Calculated properties

## magnesium cadmium tin oxide (Mg3CdSn2O8) [Imm2], N substituting for O (NO) (next to 1 Cd, 2 Mg and 1 Sn), substitution level 1/16
HSE06 hybrid DFT results
calculated widest gap near the Fermi level: 2.007 eV
calculated gap between filled and empty levels: 2.007 eV
net spin moment of the cell: 1 μB
largest spin moment on one atom: 0.733 μB